r2SCAN with spin–orbit coupling + Boltzmann transport with a constant mean free path predicts that spinel CuRh2S4 [Fd-3m] (r2SCAN structure) (remark: the same calculation in r2SCAN missed its lab check; the mean Hall coefficient's sign depends on the scattering that is assumed) has a low-field Hall coefficient R0 at T = 295 K of -0.172 ×10⁻¹⁰ m³/C.

LAK + Boltzmann transport with a constant mean free path predicts that C49 HfSi2 [Cmcm] (at the r2SCAN equilibrium geometry, lattice constants ordered c < a < b) (remark: the same calculation in r2SCAN missed its lab check; so anisotropic that a polycrystal's value can lie far from the mean) has a weak-field ordinary Hall coefficient at 295 K with the magnetic field along the a axis of -19.9 ×10⁻¹⁰ m³/C, an ordinary Hall effect (OHE) coefficient in a weak b-axis magnetic field at 295 K (negative for electrons) of -6.19 ×10⁻¹⁰ m³/C, an ordinary weak-field Hall coefficient at 295 K with the field along the c axis (negative for electron-like carriers) of -21.8 ×10⁻¹⁰ m³/C and a directionally averaged low-field Hall coefficient R0 at T = 295 K of -16.0 ×10⁻¹⁰ m³/C.

r2SCAN with spin–orbit coupling + Boltzmann transport with a constant mean free path gives Ag2InMg [Fm-3m] (structure optimized with r2SCAN) (remark: the same calculation in r2SCAN missed its lab check; the lattice has imaginary phonons at 295 K in one or more functionals) a low-field Hall coefficient R0 at T = 295 K of 2.36 ×10⁻¹⁰ m³/C.

HSE06 + Boltzmann transport with a constant mean free path predicts that L21 GaHfNi2 (structure optimized with r2SCAN) (remark: the same calculation in r2SCAN missed its lab check; the mean Hall coefficient's sign depends on the scattering that is assumed) has a low-field Hall coefficient R0 at T = 295 K of 0.166 ×10⁻¹⁰ m³/C.

HSE06 + Boltzmann transport with a constant relaxation time predicts that In7K2Sr [Cmcm] (structure optimized with r2SCAN, axes chosen so that c > b > a) (remark: the same calculation in r2SCAN missed its lab check on Hall coefficients for a constant mean free path) has a weak-field ordinary Hall coefficient at 295 K with the magnetic field along the a axis of -5.18 ×10⁻¹⁰ m³/C, an ordinary Hall effect (OHE) coefficient in a weak b-axis magnetic field at 295 K (negative for electrons) of 13.1 ×10⁻¹⁰ m³/C, an ordinary weak-field Hall coefficient at 295 K with the field along the c axis (negative for electron-like carriers) of 16.0 ×10⁻¹⁰ m³/C and a directionally averaged low-field Hall coefficient R0 at T = 295 K of 7.96 ×10⁻¹⁰ m³/C.

LAK + Boltzmann transport with a constant mean free path predicts that Lu7Te [Cmcm] (structure optimized with r2SCAN, axes chosen so that c > b > a) (remark: the same calculation in r2SCAN missed its lab check; a lower, magnetic state may exist; so anisotropic that a polycrystal's value can lie far from the mean) has a weak-field ordinary Hall coefficient at 295 K with the magnetic field along the a axis of -3.12 ×10⁻¹⁰ m³/C, an ordinary Hall effect (OHE) coefficient in a weak b-axis magnetic field at 295 K (negative for electrons) of -1.57 ×10⁻¹⁰ m³/C, an ordinary weak-field Hall coefficient at 295 K with the field along the c axis (negative for electron-like carriers) of -4.10 ×10⁻¹⁰ m³/C and a directionally averaged low-field Hall coefficient R0 at T = 295 K of -2.93 ×10⁻¹⁰ m³/C.

r2SCAN + Boltzmann transport with a constant mean free path gives NiPZr4 [P4/mcc] (structure optimized with r2SCAN) (remark: this method missed its lab check; the bands' parts of the mean Hall coefficient nearly cancel, so unequal scattering could change even its sign) a weak-field ordinary Hall coefficient at 295 K with the magnetic field along the a axis of 3.93 ×10⁻¹⁰ m³/C, an ordinary weak-field Hall coefficient at 295 K with the field along the c axis (negative for electron-like carriers) of -4.67 ×10⁻¹⁰ m³/C and a directionally averaged low-field Hall coefficient R0 at T = 295 K of 1.06 ×10⁻¹⁰ m³/C.

PBEsol + Boltzmann transport with a constant mean free path predicts that BaLi2Si [Pmmn] (geometry optimized at the r²SCAN level, axis convention a < c < b) (remark: the same calculation in r2SCAN missed its lab check; the mean Hall coefficient's sign depends on the scattering that is assumed; so anisotropic that a polycrystal's value can lie far from the mean) has a weak-field ordinary Hall coefficient at 295 K with the magnetic field along the a axis of -65.9 ×10⁻¹⁰ m³/C, an ordinary Hall effect (OHE) coefficient in a weak b-axis magnetic field at 295 K (negative for electrons) of -53.8 ×10⁻¹⁰ m³/C, an ordinary weak-field Hall coefficient at 295 K with the field along the c axis (negative for electron-like carriers) of 88.4 ×10⁻¹⁰ m³/C and a directionally averaged low-field Hall coefficient R0 at T = 295 K of -10.4 ×10⁻¹⁰ m³/C.

r2SCAN with spin–orbit coupling + Boltzmann transport with a constant mean free path gives Cu2SnTe3 [Imm2] (geometry optimized at the r²SCAN level, axis convention a < c < b) (remark: the same calculation in r2SCAN missed its lab check; without dispersion, so weakly bound layers or chains may lie too far apart; its Fermi surface is small, so slight doping could change this greatly; it has a gap, or nearly one, in some functional, so may be no metal; a component's sign depends on the scattering that is assumed; so anisotropic that a polycrystal's value can lie far from the mean) a weak-field ordinary Hall coefficient at 295 K with the magnetic field along the a axis of -65.4 ×10⁻¹⁰ m³/C, an ordinary Hall effect (OHE) coefficient in a weak b-axis magnetic field at 295 K (negative for electrons) of 2.98 ×10⁻¹⁰ m³/C, an ordinary weak-field Hall coefficient at 295 K with the field along the c axis (negative for electron-like carriers) of -96.5 ×10⁻¹⁰ m³/C and a directionally averaged low-field Hall coefficient R0 at T = 295 K of -53.0 ×10⁻¹⁰ m³/C.

PBEsol + Boltzmann transport with a constant relaxation time predicts that D024 HfPt3 [P6_3/mmc] (structure optimized with r2SCAN) (remark: the same calculation in r2SCAN missed its lab check on Hall coefficients for a constant mean free path; a component's sign depends on the scattering that is assumed) has a weak-field ordinary Hall coefficient at 295 K with the magnetic field along the a axis of 31.5 ×10⁻¹⁰ m³/C, an ordinary weak-field Hall coefficient at 295 K with the field along the c axis (negative for electron-like carriers) of 103 ×10⁻¹⁰ m³/C and a directionally averaged low-field Hall coefficient R0 at T = 295 K of 55.5 ×10⁻¹⁰ m³/C.

HSE06 + Boltzmann transport with a constant relaxation time predicts that RhBi3 [Pnma] (r2SCAN structure, axes b < a < c) (remark: the same calculation in r2SCAN missed its lab check on Hall coefficients for a constant mean free path; without dispersion, so weakly bound layers or chains may lie too far apart; the mean Hall coefficient's sign depends on the scattering that is assumed; so anisotropic that a polycrystal's value can lie far from the mean) has a weak-field ordinary Hall coefficient at 295 K with the magnetic field along the a axis of -2.63 ×10⁻¹⁰ m³/C, an ordinary Hall effect (OHE) coefficient in a weak b-axis magnetic field at 295 K (negative for electrons) of -0.898 ×10⁻¹⁰ m³/C, an ordinary weak-field Hall coefficient at 295 K with the field along the c axis (negative for electron-like carriers) of 2.07 ×10⁻¹⁰ m³/C and a directionally averaged low-field Hall coefficient R0 at T = 295 K of -0.483 ×10⁻¹⁰ m³/C.

PBEsol + Boltzmann transport with a constant relaxation time predicts that ordered PtCd0.5Zn0.5 [P4/mmm] (structure optimized with r2SCAN) (remark: the same calculation in r2SCAN missed its lab check on Hall coefficients for a constant mean free path) has a weak-field ordinary Hall coefficient at 295 K with the magnetic field along the a axis of 0.149 ×10⁻¹⁰ m³/C, an ordinary weak-field Hall coefficient at 295 K with the field along the c axis (negative for electron-like carriers) of 1.39 ×10⁻¹⁰ m³/C and a directionally averaged low-field Hall coefficient R0 at T = 295 K of 0.562 ×10⁻¹⁰ m³/C.

r2SCAN + Boltzmann transport with a constant mean free path gives Pd2Zr [I4/mmm] (structure optimized with r2SCAN) (remark: this method missed its lab check; the lattice has imaginary phonons at 295 K in one or more functionals; the mean Hall coefficient's sign depends on the scattering that is assumed; the bands' parts of the mean Hall coefficient nearly cancel, so unequal scattering could change even its sign; so anisotropic that a polycrystal's value can lie far from the mean) a weak-field ordinary Hall coefficient at 295 K with the magnetic field along the a axis of -1.21 ×10⁻¹⁰ m³/C, an ordinary weak-field Hall coefficient at 295 K with the field along the c axis (negative for electron-like carriers) of 2.67 ×10⁻¹⁰ m³/C and a directionally averaged low-field Hall coefficient R0 at T = 295 K of 0.086 ×10⁻¹⁰ m³/C.

PBEsol + Boltzmann transport with a constant relaxation time gives Be2CaGe2 [P4/nmm] (structure optimized with r2SCAN) (remark: the same calculation in r2SCAN missed its lab check on Hall coefficients for a constant mean free path; so anisotropic that a polycrystal's value can lie far from the mean) a weak-field ordinary Hall coefficient at 295 K with the magnetic field along the a axis of 4.05 ×10⁻¹⁰ m³/C, an ordinary weak-field Hall coefficient at 295 K with the field along the c axis (negative for electron-like carriers) of 1.05 ×10⁻¹⁰ m³/C and a directionally averaged low-field Hall coefficient R0 at T = 295 K of 3.06 ×10⁻¹⁰ m³/C.

r2SCAN with spin–orbit coupling + Boltzmann transport with a constant mean free path gives Al3Hf4 [P6/mmm] (structure optimized with r2SCAN) (remark: the same calculation in r2SCAN missed its lab check; the mean Hall coefficient's sign depends on the scattering that is assumed; so anisotropic that a polycrystal's value can lie far from the mean) a weak-field ordinary Hall coefficient at 295 K with the magnetic field along the a axis of 4.13 ×10⁻¹⁰ m³/C, an ordinary weak-field Hall coefficient at 295 K with the field along the c axis (negative for electron-like carriers) of -8.61 ×10⁻¹⁰ m³/C and a directionally averaged low-field Hall coefficient R0 at T = 295 K of -0.116 ×10⁻¹⁰ m³/C.

r2SCAN + Boltzmann transport with electron-phonon scattering predicts that K [Im-3m] (remark: this method missed its lab check on Hall coefficients for a constant mean free path) has a low-field Hall coefficient R0 at T = 295 K of -4.79 ×10⁻¹⁰ m³/C and a 295 K carrier Hall mobility (phonon scattering only) of 140 cm²/Vs.

r2SCAN + Boltzmann transport with a constant relaxation time predicts that CdZr [P4/nmm] (structure optimized with r2SCAN) (remark: this method missed its lab check on Hall coefficients for a constant mean free path; a component's sign depends on the scattering that is assumed) has a weak-field ordinary Hall coefficient at 295 K with the magnetic field along the a axis of 5.92 ×10⁻¹⁰ m³/C, an ordinary weak-field Hall coefficient at 295 K with the field along the c axis (negative for electron-like carriers) of 0.298 ×10⁻¹⁰ m³/C and a directionally averaged low-field Hall coefficient R0 at T = 295 K of 4.05 ×10⁻¹⁰ m³/C.

LAK + Boltzmann transport with a constant mean free path gives Ni3Sn-type AlLa3 (structure optimized with r2SCAN) (remark: the same calculation in r2SCAN missed its lab check; a component's sign depends on the scattering that is assumed) a weak-field ordinary Hall coefficient at 295 K with the magnetic field along the a axis of -0.294 ×10⁻¹⁰ m³/C, an ordinary weak-field Hall coefficient at 295 K with the field along the c axis (negative for electron-like carriers) of -2.06 ×10⁻¹⁰ m³/C and a directionally averaged low-field Hall coefficient R0 at T = 295 K of -0.881 ×10⁻¹⁰ m³/C.

r2SCAN with spin–orbit coupling + Boltzmann transport with a constant mean free path gives YRu2P2 [I4/mmm] (r2SCAN structure) (remark: the same calculation in r2SCAN missed its lab check) a weak-field ordinary Hall coefficient at 295 K with the magnetic field along the a axis of 4.93 ×10⁻¹⁰ m³/C, an ordinary weak-field Hall coefficient at 295 K with the field along the c axis (negative for electron-like carriers) of 2.84 ×10⁻¹⁰ m³/C and a directionally averaged low-field Hall coefficient R0 at T = 295 K of 4.23 ×10⁻¹⁰ m³/C.

LAK + Boltzmann transport with a constant mean free path predicts that InS2Ta [P6_3/mmc] (structure optimized with r2SCAN) (remark: the same calculation in r2SCAN missed its lab check; without dispersion, so weakly bound layers or chains may lie too far apart; so anisotropic that a polycrystal's value can lie far from the mean) has a weak-field ordinary Hall coefficient at 295 K with the magnetic field along the a axis of 4.41 ×10⁻¹⁰ m³/C, an ordinary weak-field Hall coefficient at 295 K with the field along the c axis (negative for electron-like carriers) of -0.608 ×10⁻¹⁰ m³/C and a directionally averaged low-field Hall coefficient R0 at T = 295 K of 2.74 ×10⁻¹⁰ m³/C.

HSE06 + Boltzmann transport with a constant relaxation time gives Co2Si-type GeNi2 (relaxed using the r2SCAN functional, b the shortest axis and c the longest) (remark: the same calculation in r2SCAN missed its lab check on Hall coefficients for a constant mean free path; the mean Hall coefficient's sign depends on the scattering that is assumed) a weak-field ordinary Hall coefficient at 295 K with the magnetic field along the a axis of 0.876 ×10⁻¹⁰ m³/C, an ordinary Hall effect (OHE) coefficient in a weak b-axis magnetic field at 295 K (negative for electrons) of -2.84 ×10⁻¹⁰ m³/C, an ordinary weak-field Hall coefficient at 295 K with the field along the c axis (negative for electron-like carriers) of 2.37 ×10⁻¹⁰ m³/C and a directionally averaged low-field Hall coefficient R0 at T = 295 K of 0.135 ×10⁻¹⁰ m³/C.

HSE06 + Boltzmann transport with a constant relaxation time predicts that Ca5Hg3 [I4/mcm] (structure optimized with r2SCAN) (remark: the same calculation in r2SCAN missed its lab check on Hall coefficients for a constant mean free path) has a weak-field ordinary Hall coefficient at 295 K with the magnetic field along the a axis of -1.82 ×10⁻¹⁰ m³/C, an ordinary weak-field Hall coefficient at 295 K with the field along the c axis (negative for electron-like carriers) of -3.65 ×10⁻¹⁰ m³/C and a directionally averaged low-field Hall coefficient R0 at T = 295 K of -2.43 ×10⁻¹⁰ m³/C.

HSE06 + Boltzmann transport with a constant mean free path gives Y3Zn11 [Immm] (structure optimized with r2SCAN, axes chosen so that c > b > a) (remark: the same calculation in r2SCAN missed its lab check; a component's sign depends on the scattering that is assumed) a weak-field ordinary Hall coefficient at 295 K with the magnetic field along the a axis of 5.94 ×10⁻¹⁰ m³/C, an ordinary Hall effect (OHE) coefficient in a weak b-axis magnetic field at 295 K (negative for electrons) of -0.342 ×10⁻¹⁰ m³/C, an ordinary weak-field Hall coefficient at 295 K with the field along the c axis (negative for electron-like carriers) of 0.890 ×10⁻¹⁰ m³/C and a directionally averaged low-field Hall coefficient R0 at T = 295 K of 2.16 ×10⁻¹⁰ m³/C.

r2SCAN with spin–orbit coupling + Boltzmann transport with a constant mean free path gives vulcanite CuTe (structure optimized with r2SCAN, axes chosen so that c > b > a) (remark: the same calculation in r2SCAN missed its lab check; without dispersion, so weakly bound layers or chains may lie too far apart; the lattice has imaginary phonons at 295 K in one or more functionals; so anisotropic that a polycrystal's value can lie far from the mean; numerically unsure, as it hardly conducts in one direction) a weak-field ordinary Hall coefficient at 295 K with the magnetic field along the a axis of 0.269 ×10⁻¹⁰ m³/C, an ordinary Hall effect (OHE) coefficient in a weak b-axis magnetic field at 295 K (negative for electrons) of -1.53 ×10⁻¹⁰ m³/C, an ordinary weak-field Hall coefficient at 295 K with the field along the c axis (negative for electron-like carriers) of 1.06 ×10⁻¹⁰ m³/C and a directionally averaged low-field Hall coefficient R0 at T = 295 K of -0.068 ×10⁻¹⁰ m³/C.

r2SCAN with spin–orbit coupling + Boltzmann transport with a constant relaxation time predicts that Al2H2Sr [P-3m1] (structure optimized with r2SCAN) (remark: the same calculation in r2SCAN missed its lab check on Hall coefficients for a constant mean free path; the mean Hall coefficient's sign depends on the scattering that is assumed) has a weak-field ordinary Hall coefficient at 295 K with the magnetic field along the a axis of -56.4 ×10⁻¹⁰ m³/C, an ordinary weak-field Hall coefficient at 295 K with the field along the c axis (negative for electron-like carriers) of 126 ×10⁻¹⁰ m³/C and a directionally averaged low-field Hall coefficient R0 at T = 295 K of 4.30 ×10⁻¹⁰ m³/C.

r2SCAN + Boltzmann transport with a constant relaxation time predicts that LuSi [Cmcm] (at the r2SCAN equilibrium geometry, lattice constants ordered c < a < b) (remark: this method missed its lab check on Hall coefficients for a constant mean free path; so anisotropic that a polycrystal's value can lie far from the mean) has a weak-field ordinary Hall coefficient at 295 K with the magnetic field along the a axis of 0.592 ×10⁻¹⁰ m³/C, an ordinary Hall effect (OHE) coefficient in a weak b-axis magnetic field at 295 K (negative for electrons) of 3.53 ×10⁻¹⁰ m³/C, an ordinary weak-field Hall coefficient at 295 K with the field along the c axis (negative for electron-like carriers) of 6.41 ×10⁻¹⁰ m³/C and a directionally averaged low-field Hall coefficient R0 at T = 295 K of 3.51 ×10⁻¹⁰ m³/C.

r2SCAN with spin–orbit coupling + Boltzmann transport with a constant relaxation time predicts that L21 GeNi2Zn (structure optimized with r2SCAN) (remark: the same calculation in r2SCAN missed its lab check on Hall coefficients for a constant mean free path) has a low-field Hall coefficient R0 at T = 295 K of 0.516 ×10⁻¹⁰ m³/C.

PBEsol + Boltzmann transport with a constant mean free path predicts that Ti6O [P-31c] (r2SCAN structure) (remark: the same calculation in r2SCAN missed its lab check) has a weak-field ordinary Hall coefficient at 295 K with the magnetic field along the a axis of 6.88 ×10⁻¹⁰ m³/C, an ordinary weak-field Hall coefficient at 295 K with the field along the c axis (negative for electron-like carriers) of -4.59 ×10⁻¹⁰ m³/C and a directionally averaged low-field Hall coefficient R0 at T = 295 K of 3.05 ×10⁻¹⁰ m³/C.

r2SCAN + Boltzmann transport with a constant mean free path gives Y2MgCu2 [P4/mbm] (r2SCAN structure) (remark: this method missed its lab check; the mean Hall coefficient's sign depends on the scattering that is assumed; the bands' parts of the mean Hall coefficient nearly cancel, so unequal scattering could change even its sign) a weak-field ordinary Hall coefficient at 295 K with the magnetic field along the a axis of -0.531 ×10⁻¹⁰ m³/C, an ordinary weak-field Hall coefficient at 295 K with the field along the c axis (negative for electron-like carriers) of 0.378 ×10⁻¹⁰ m³/C and a directionally averaged low-field Hall coefficient R0 at T = 295 K of -0.228 ×10⁻¹⁰ m³/C.

RPBE + Boltzmann transport with electron-phonon scattering gives B2 AlIr (remark: the same calculation in r2SCAN missed its lab check on Hall coefficients for a constant mean free path) a low-field Hall coefficient R0 at T = 295 K of 2.25 ×10⁻¹⁰ m³/C and a 295 K carrier Hall mobility (phonon scattering only) of 62 cm²/Vs.

r2SCAN + Boltzmann transport with a constant relaxation time predicts that CClLa2 [R-3m] (structure optimized with r2SCAN) (remark: this method missed its lab check on Hall coefficients for a constant mean free path; so anisotropic that a polycrystal's value can lie far from the mean) has a weak-field ordinary Hall coefficient at 295 K with the magnetic field along the a axis of -5.42 ×10⁻¹⁰ m³/C, an ordinary weak-field Hall coefficient at 295 K with the field along the c axis (negative for electron-like carriers) of -4.39 ×10⁻¹⁰ m³/C and a directionally averaged low-field Hall coefficient R0 at T = 295 K of -5.08 ×10⁻¹⁰ m³/C.

LAK + Boltzmann transport with a constant mean free path predicts that LuRhSn [P-62m] (structure optimized with r2SCAN) (remark: the same calculation in r2SCAN missed its lab check) has a weak-field ordinary Hall coefficient at 295 K with the magnetic field along the a axis of 1.24 ×10⁻¹⁰ m³/C, an ordinary weak-field Hall coefficient at 295 K with the field along the c axis (negative for electron-like carriers) of 8.27 ×10⁻¹⁰ m³/C and a directionally averaged low-field Hall coefficient R0 at T = 295 K of 3.59 ×10⁻¹⁰ m³/C.